Computed values

According to DLPNO-CCSD(T)/CBS//B3LYP-D4 plus ωB97M-V/SMD solvation, Ge-H scission by OH⁻ (aq., GeH(SiH3)2-H cluster for SiGe) (3 further explicit waters, etchant at 1 mol/L, direct path with no adduct) (remark: this method missed its lab check; ωB97M-V's barriers for Ge and SiGe are far above those from measured etch rates) has a largest free energy barrier at 25 °C measured from the reactants or any preceding minimum of 139.5 kJ/mol and a common logarithm of the transition-state theory (TST) rate per bond per second in 1 molar etchant at 25 °C of -11.6.

According to r2SCAN+rVV10//rev-vdW-DF2, the reaction CH3Cl* → CH3* + Cl* on Al-terminated RuAl(100) (remark: the same calculation in rev-vdW-DF2 missed its lab check) has an ETS − EIS, with the adsorbed reactant as initial state of 0.35 eV and a TS energy vs. gas-phase reactant of -0.05 eV.

At the r2SCAN+rVV10 level, Se adsorbed on free-standing single-layer 2H-MoS2 (remark: not checked against measurements) shows a binding energy of the free neutral atom to the sheet (positive if bound) of 1.52 eV.

According to RPBE//rev-vdW-DF2, SiFCH3 adsorbed on Co/Si-terminated CoSi(100) (remark: the same calculation in rev-vdW-DF2 missed its lab check) has a formation energy relative to CH4(g), SiH4(g), HF(g) and H2(g) of -1.04 eV.

According to DFT (PBEsol), Sr2TiO4 in the Ruddlesden-Popper structure ((001) film at -0.5% biaxial strain, space group I4/mmm, the ideal Ruddlesden-Popper cell's axes a ≤ b, single domain at 0 K and fixed strain) (remark: the same calculation in r2SCAN+rVV10 missed its lab check) has an effective out-of-plane k value over ±1 MV/cm of 20.5, an induced polarization along the film normal at E = 1 MV/cm of 1.73 μC cm⁻² and a stored energy density at an out-of-plane field of 1 MV/cm of 0.87 J/cm³.

According to HSE06-D3(BJ)//r2SCAN+rVV10, the reaction Si-H* + Si3H8 → Si-SiH3* + SiH3(SiH3) on H-passivated Si(100)-2×1 with each dimer atom bonded to one H (1.18 nm² cell) (remark: r2SCAN+rVV10 missed its lab check on barriers) has an activation barrier relative to the adsorbed state of 2.26 eV and an ETS relative to the separated reactants of 1.59 eV.

According to r2SCAN+rVV10, a 5-layer stack of InSe in AbbA BccB CaaC AbbA BccB stacking (sites lettered from the bottom, anions in capitals) (remark: not checked against measurements) has a Γ-valley conduction band edge Ec relative to the vacuum level on the upper side of -4.577 eV, a wavefunction weight on layer 1 from the bottom at the conduction band edge Ec of 13 %, a wavefunction weight on layer 2 from the bottom at the conduction band edge Ec of 22 %, a wavefunction weight on layer 3 from the bottom at the conduction band edge Ec of 27 %, a wavefunction weight on layer 4 from the bottom at the conduction band edge Ec of 24 % and a wavefunction weight on layer 5 from the bottom at the conduction band edge Ec of 15 %.

At the r2SCAN+rVV10 level, Ag adsorbed on free-standing single-layer h-BN shows a favored charge state with the Fermi energy at the gap centre of 0.00 e.

According to r2SCAN+rVV10, Sc-doped monoclinic HfO2 (P21/c) with Sc on 6.25% of cation sites and charge-compensating vacancies on 1.56% of O sites (clamped to the polar phase's (111) plane at +1% biaxial strain, in its own lowest orientation, one quasi-random Hf30Sc2O63 cell) (remark: not checked against measurements) has a calculated band gap (counting any defect levels) of 4.00 eV.

According to PBEsol (partly with r2SCAN force constants) + T-matrix and Boltzmann transport, Rh on C's site in C [Fd-3m] (charge +1, no free-carrier scattering, 1e20 defects/cm³) (remark: the same calculation in r2SCAN missed its lab check on dopants that give free carriers; from a small supercell, whose images affect the defect strongly) has an avg. phonon-defect scattering rate (ΔIFC only, f = 4 THz) of 0.16 ns⁻¹, an avg. phonon-defect scattering rate (ΔIFC only, f = 6 THz) of 0.85 ns⁻¹, an avg. phonon-defect scattering rate (ΔIFC only, f = 8 THz) of 3.2 ns⁻¹, an avg. phonon-defect scattering rate (ΔIFC only, f = 12 THz) of 70 ns⁻¹, an avg. phonon-defect scattering rate (ΔIFC only, f = 16 THz) of 130 ns⁻¹ and an avg. phonon-defect scattering rate (ΔIFC only, f = 24 THz) of 87 ns⁻¹.

According to DFT (r2SCAN), B on Si's site next to B on Si's site in 3C-SiC [F-43m] (in its lowest form at each charge) (remark: not checked against measurements) has an Ω_rel at q = 0 of -9.8 Å^3, a min. slope of formation energy vs. (001) biaxial tensile strain across orientational variants of the defect, charge 0 of 175 meV/%, a maximum dE_f/dε over defect orientations for biaxial tensile strain in the (001) plane, charge state 0 of 211 meV/%, a minimum ∂E_form/∂ε over orientations, uniaxial tension along [110] with lateral relaxation, charge state 0 of 50 meV/% and a highest slope of formation energy vs. tensile strain among defect orientations, uniaxial stress along [110], charge 0 of 135 meV/%.

According to ωB97M-V/SMD//B3LYP-D4 with no outer waters, the aqueous ligand substitution [Ru(H2O)6]³⁺ + C10H8N2 → [Ru(C10H8N2)(H2O)4]³⁺ + 2 H2O (ligand, in any protonation state: 2,2′-bipyridine) (remark: this method missed its lab check; the method's mean absolute error on like measurements is 8.1 log units) has a log10 of the complex formation constant at 25 °C of 25.7 and a standard-state reaction Gibbs free energy (25 °C) of -146.7 kJ/mol.

According to r2SCAN+rVV10//rev-vdW-DF2, the reaction CH3NHCH* → CH3NHC* + H* on Si-terminated MnP-type RhSi(011) (axes b < a < c) (remark: not checked against measurements) has a reaction energy at infinite separation of the adsorbed species of 0.51 eV.

According to rev-vdW-DF2, SiH3 adsorbed on Si/Ti-terminated Ti5Si3(0001) (remark: the program warned about an electronic state) has a Bader charge on the adsorbate (net) of -0.71 e, an adsorption-induced work function change at a coverage of one adsorbate per 1.44 nm² of 0.02 eV and an upper end of the adsorbate's harmonic vibrational spectrum of 2110 cm⁻¹.

At the rev-vdW-DF2//r2SCAN+rVV10 level, the reaction MoO2Cl2 → MoOCl2* + O* at a full inhibitor layer of trichloro(propyl)silane (bound by Si(nPr)Cl3 → SiC3H7* + 3 Cl*; 2.0 per nm²) on bare (110) face of molybdenum (1.54 nm² cell) (remark: not checked against measurements; the inhibitors move aside, over an unknown barrier) shows a ΔEr for forming the adsorbed products from the non-interacting reactants of -1.33 eV.

According to DFT (r2SCAN), an O atom (bonded to 4 In; to 3 In without the defect; 2.52 Å from the defect) at interstitial H (charge -1; as H on metal; nearest metals In at 1.9 Å, In at 2.0 Å, Ga at 3.0 Å, In at 3.1 Å and In at 3.4 Å) in amorphous In-Ga-O with In:Ga = 3:1 (remark: such values missed their lab check; a learned potential made the glass; usually not the lowest form at this charge; includes a lasting rearrangement of the glass; the sign means little, as η is near 1) has a ¹⁷O C_Q of 3.24 MHz and an electric field gradient asymmetry parameter of 0.93.